First-principles data

8-layer stack of H-MoTe2 in AbA BcB CaC AbA BcB CaC AbA BcB stacking, bottom-up stacking notation, uppercase anions | rev-vdW-DF2 with spin-orbit coupling (remark: not checked against measurements) | layer-resolved CBM weight (layer 3, numbered bottom to top): 22 % | layer-resolved CBM weight (layer 4, numbered bottom to top): 7 % | layer-resolved CBM weight (layer 5, numbered bottom to top): 2 % | layer-resolved CBM weight (layer 6, numbered bottom to top): 0.00 % | layer-resolved CBM weight (layer 7, numbered bottom to top): 0.00 % | layer-resolved CBM weight (layer 8, numbered bottom to top): 0.00 %